Computed values

With r²SCAN+D3(BJ)+SOC, we obtain for a (100) slab of HfIr2In (space group No. 139) (8.6 Å thin film) a work function Φ of 4.3 eV.
With vdW-DF-cx, we obtain for the (11-20) surface of TaNbN2 (space group P-6m2) (8.8 Å film) a work function Φ of 4.0 eV.
Calculations on a (10-10) slab of V3Mo2Cr4 (space group No. 164) (3.6 Å thin film) with N12 yield a work function Φ of 3.8 eV.
Calculations on a (11-20) slab of Au3Ag2In (space group No. 187) (5.9 Å thin film) with HSE12s (remark: doubtful: the cells may differ in a second way, such as a distortion that only some of them made, so their differences needn't come from the stated change) yield a work function Φ of 4.5 eV.
Calculations on a (001) slab of InSn (space group No. 59) (13.4 Å thin film) with HISS yield a work function Φ of 4.3 eV.
Calculations on a (10-10) film of WRu5 (about 8 Å thick ({11-20} on the underlying hexagonal axes), with Cu for the outermost Ru) with LDA yield a work function Φ of 5.2 eV.
Calculations on a (100) slab of V7Co (space group No. 139) (6.2 Å thin film) with GGA-PBEsol yield a work function Φ of 4.8 eV.
With LDA, we obtain for the (110) surface of rutile VO2 (space group P42/mnm) (12.8 Å film) a work function Φ of 5.8 eV. In experiments on VO2 (P21/c), the work function is 4.81 eV.
With GGA-PBEsol, we obtain for a (001) slab of Ti2TaGe6 (space group No. 21) (13.5 Å thin film) a work function Φ of 4.1 eV.
With r²SCAN+rVV10, we obtain for the (110) surface of ScSbSe (space group P4/nmm) (8.0 Å film) a work function Φ of 3.9 eV.
Calculations on a (010) slab of Mg2YAu (space group No. 63) (15.2 Å thin film) with r²SCAN+SOC yield a work function Φ of 2.9 eV.
Calculations on a (11-20) slab of Sc3O (space group No. 182) (11.1 Å thin film) with HSE yield a work function Φ of 2.9 eV.